monoclinic Sn2CuY2 (C2/m, #12) by DFT-r2SCAN → occupation n_5p per Sn atom 3.1, centroid of the occupied Sn 5p PDOS (E_F = 0) -2.67 eV